DFT results

YPt₄CuAl₂ [R3̄m]; r²SCAN; N(EF) including spin-orbit coupling 0.38 per eV per atom; binding energy per atom relative to free atoms (SOC included) 5.39 eV per atom